At the PET-OMat-S (machine-learned potential) level, Ba2ZnCuAl6 (space group R-3m, #166) shows a lowest optical phonon frequency at Γ (imaginary shown as negative) of -59.68 cm⁻¹. According to r2SCAN, Ba3GeSn2O9 (space group P-3m1, #164) has a lowest optical phonon frequency at Γ (imaginary shown as negative) of 111.0 cm⁻¹. According to HSE06, Hf2PtSi2 (space group Immm) has a lowest optical phonon frequency at Γ (imaginary shown as negative) of 106.1 cm⁻¹. At the r2SCAN level, LiCa4B3N6 (space group Im-3m) (on the lattice of LiSr4B3N6) (remark: doubtful: two programs disagree under PBEsol) shows a lowest optical phonon frequency at Γ (imaginary shown as negative) of 34.54 cm⁻¹.